Computed values

Compound  System  Theory  Remark  Result
dissociation of adsorbed CH₃CNCH₃ into adsorbed CH₃NCCH₂ and H on Ru(10-11)  -  rev-vdW-DF2  -  C-H distance in the transition state (breaking bond) 1.58 Å; magnitude of the transition state's imaginary frequency (rigid slab) 848 cm-1; net Bader charge on the adsorbate in the transition state -0.58 e; zero-point correction to the forward barrier -0.14 eV
surface decomposition of HCO* to CO* + H* on the Si termination of tetragonal-phase WSi₂(112)  -  rev-vdW-DF2  -  C-H distance in the transition state (breaking bond) 1.46 Å; magnitude of the transition state's imaginary frequency (rigid slab) 563 cm-1; net Bader charge on the adsorbate in the transition state -0.73 e; zero-point correction to the forward barrier -0.18 eV
decomposition of adsorbed CH₂CHC to adsorbed CHCHC and adsorbed H on silicon-terminated HfSi(210) (indexed with b < c < a)  -  rev-vdW-DF2  -  C-H distance in the transition state (breaking bond) 1.63 Å; magnitude of the transition state's imaginary frequency (rigid slab) 993 cm-1; net Bader charge on the adsorbate in the transition state -2.08 e; zero-point correction to the forward barrier -0.16 eV
dissociation of adsorbed CH₂CHCH(CH₂)O into adsorbed CH₂CH(O)CHCH and H on Ir(111)  -  rev-vdW-DF2  -  C-H distance in the transition state (breaking bond) 1.53 Å; magnitude of the transition state's imaginary frequency (rigid slab) 774 cm-1; net Bader charge on the adsorbate in the transition state -0.63 e; zero-point correction to the forward barrier -0.15 eV
CH₂C(O)CHCCHCH* + O* → CH₂C(O)CHCCHC* + OH* step on the (111) surface of Rh  -  rev-vdW-DF2  -  C-H distance in the transition state (breaking bond) 1.45 Å; H-O distance in the transition state (forming bond) 1.24 Å; magnitude of the transition state's imaginary frequency (rigid slab) 1674 cm-1; net Bader charge on the adsorbate in the transition state -1.44 e; zero-point correction to the forward barrier -0.16 eV
C₂H₅_ads → C₂H₄_ads + H_ads on silicon-terminated NbSi₂(10-12)  -  rev-vdW-DF2  the barrier may be too low, as DFT didn't follow the whole path  C-H distance in the transition state (breaking bond) 1.78 Å; magnitude of the transition state's imaginary frequency (rigid slab) 676 cm-1; net Bader charge on the adsorbate in the transition state -1.07 e; zero-point correction to the forward barrier -0.18 eV
the reaction CH3NC(CH3)(O)NCH3* + O* → CH3NC(CH3)(O)NCH2* + OH* on Co(0001)  -  rev-vdW-DF2  -  C-H distance in the transition state (breaking bond) 1.46 Å; H-O distance in the transition state (forming bond) 1.20 Å; magnitude of the transition state's imaginary frequency (rigid slab) 1351 cm-1; net Bader charge on the adsorbate in the transition state -1.99 e; zero-point correction to the forward barrier -0.17 eV
dissociation of adsorbed CH₂CCHC into adsorbed CHCCHC and H on Ni(111)  -  rev-vdW-DF2  -  C-H distance in the transition state (breaking bond) 1.36 Å; magnitude of the transition state's imaginary frequency (rigid slab) 544 cm-1; net Bader charge on the adsorbate in the transition state -0.90 e; zero-point correction to the forward barrier -0.16 eV
HCN_ads → CN_ads + H_ads on silicon-terminated NiSi₂(111)  -  rev-vdW-DF2  -  C-H distance in the transition state (breaking bond) 1.31 Å; magnitude of the transition state's imaginary frequency (rigid slab) 505 cm-1; net Bader charge on the adsorbate in the transition state -0.78 e; zero-point correction to the forward barrier -0.17 eV
CH₃* dissociation to CH₂* and H* on the Mo(110) surface at a precoverage of 7.1 CH₃ nm⁻²  cell cross-section 1.12 nm^2  rev-vdW-DF2  -  C-H distance in the transition state (breaking bond) 1.58 Å; magnitude of the transition state's imaginary frequency (rigid slab) 1036 cm-1; net Bader charge on the adsorbate in the transition state -0.76 e; zero-point correction to the forward barrier -0.15 eV
dissociation of adsorbed CH₃C(N)NCH₂O into adsorbed CH₃C(N)NCHO and H on Cu(111)  -  rev-vdW-DF2  -  C-H distance in the transition state (breaking bond) 1.55 Å; magnitude of the transition state's imaginary frequency (rigid slab) 921 cm-1; net Bader charge on the adsorbate in the transition state -1.33 e; zero-point correction to the forward barrier -0.17 eV
reaction cyclo[CH2CH2CH2CH2CH2]* → cyclo[CH2CH2CH2CH2CH]* + H* on Al-terminated γ-TiAl(110)  -  rev-vdW-DF2  -  C-H distance in the transition state (breaking bond) 1.63 Å; magnitude of the transition state's imaginary frequency (rigid slab) 1291 cm-1; net Bader charge on the adsorbate in the transition state -0.80 e; zero-point correction to the forward barrier -0.18 eV
the reaction (CH3)2NNH2* → CH3N(CH2)NH2* + H* on W(110)  -  rev-vdW-DF2  -  C-H distance in the transition state (breaking bond) 1.41 Å; magnitude of the transition state's imaginary frequency (rigid slab) 1081 cm-1; net Bader charge on the adsorbate in the transition state -0.26 e; zero-point correction to the forward barrier -0.16 eV
reaction cyclo[CH2CH2CHCHCH]* → CpH* + H* on Si-terminated tetragonal MoSi2(112)  -  rev-vdW-DF2  -  C-H distance in the transition state (breaking bond) 1.84 Å; magnitude of the transition state's imaginary frequency (rigid slab) 444 cm-1; net Bader charge on the adsorbate in the transition state -0.79 e; zero-point correction to the forward barrier -0.20 eV
the reaction CH2CH* → C2H2* + H* on Si-terminated C54-TiSi2(111)  -  rev-vdW-DF2  -  C-H distance in the transition state (breaking bond) 1.52 Å; magnitude of the transition state's imaginary frequency (rigid slab) 705 cm-1; net Bader charge on the adsorbate in the transition state -1.87 e; zero-point correction to the forward barrier -0.14 eV
reaction Mo(C6H6)* → Mo(cyclo[CCHCHCHCHCH])* + H* on Mo/N-terminated β-Mo2N(001)  -  rev-vdW-DF2  -  C-H distance in the transition state (breaking bond) 1.63 Å; magnitude of the transition state's imaginary frequency (rigid slab) 1028 cm-1; net Bader charge on the adsorbate in the transition state -0.29 e; zero-point correction to the forward barrier -0.15 eV
the reaction CH3C(CH3)NC(CH3)N* → CH3C(CH2)NC(CH3)N* + H* on Al/Ni-terminated NiAl(110)  -  rev-vdW-DF2  -  C-H distance in the transition state (breaking bond) 1.69 Å; magnitude of the transition state's imaginary frequency (rigid slab) 500 cm-1; net Bader charge on the adsorbate in the transition state -1.46 e; zero-point correction to the forward barrier -0.19 eV
*CH₃CCHCCH₂ → *CH₂CCHCCH₂ + *H on the Ni/Si-terminated NiSi(111) facet  -  rev-vdW-DF2  -  C-H distance in the transition state (breaking bond) 1.62 Å; magnitude of the transition state's imaginary frequency (rigid slab) 920 cm-1; net Bader charge on the adsorbate in the transition state -2.44 e; zero-point correction to the forward barrier -0.16 eV
*CH₃NCH → *CH₂NCH + *H on the Hf/N-terminated HfN(100) facet  -  rev-vdW-DF2  the program warned about an electronic state  C-H distance in the transition state (breaking bond) 1.83 Å; magnitude of the transition state's imaginary frequency (rigid slab) 676 cm-1; net Bader charge on the adsorbate in the transition state -1.32 e; zero-point correction to the forward barrier -0.19 eV
CH₂CHCH* dissociation to CH₂CHC* + H* on Si-terminated PtSi(011) (cell axes ordered b < a < c)  -  rev-vdW-DF2  -  C-H distance in the transition state (breaking bond) 1.79 Å; magnitude of the transition state's imaginary frequency (rigid slab) 689 cm-1; net Bader charge on the adsorbate in the transition state -1.24 e; zero-point correction to the forward barrier -0.15 eV
*CH₂CN → *CHCN + *H on the N/Ti-terminated TiN(100) facet  -  rev-vdW-DF2  -  C-H distance in the transition state (breaking bond) 1.53 Å; magnitude of the transition state's imaginary frequency (rigid slab) 1129 cm-1; net Bader charge on the adsorbate in the transition state -0.70 e; zero-point correction to the forward barrier -0.14 eV
the reaction CH2C(CH)CH* → CH2C(C)CH* + H* on Ru/Si-terminated CsCl-type RuSi(110)  -  rev-vdW-DF2  -  C-H distance in the transition state (breaking bond) 1.68 Å; magnitude of the transition state's imaginary frequency (rigid slab) 785 cm-1; net Bader charge on the adsorbate in the transition state -1.83 e; zero-point correction to the forward barrier -0.11 eV
CH₂CN_ads → CHCN_ads + H_ads on aluminum-terminated RuAl(100)  -  rev-vdW-DF2  -  C-H distance in the transition state (breaking bond) 1.53 Å; magnitude of the transition state's imaginary frequency (rigid slab) 1238 cm-1; net Bader charge on the adsorbate in the transition state -1.47 e; zero-point correction to the forward barrier -0.19 eV
reaction (EtCp)* → cyclo[C(CHCH3)CHCHCHCH]* + H* on Al/Co-terminated CoAl(110)  -  rev-vdW-DF2  -  C-H distance in the transition state (breaking bond) 1.46 Å; magnitude of the transition state's imaginary frequency (rigid slab) 680 cm-1; net Bader charge on the adsorbate in the transition state -0.86 e; zero-point correction to the forward barrier -0.17 eV